Calculated properties

Formula; System; Functional; Remark; net number of Pt atoms deposited per unit area per cycle at 200 °C [atoms/nm²]; net number of Si atoms deposited per unit area per cycle at 200 °C [atoms/nm²]
thermal atomic layer deposition of PtSi from platinum acetylacetonate, Pt(acac)2, and then SiH3CH3 on the Si-terminated PtSi(011) surface (lattice parameters b < a < c); doses: 10 Pa for 2 s then 100 Pa for 10 s, with 5 s purges, acac: acetylacetonate; a mean-field microkinetic model on optB88-vdW//rev-vdW-DF2 (worse than guessing on published processes); "this model missed its lab check; the model has no sink for the precursor's carbon, so any that stays limits growth; saturation is unsure, as dense layers rebuild the surface; no growth of PtSi, with solid C favoured; that may be false, as this functional puts deposition too far uphill"; 0.00; 0.00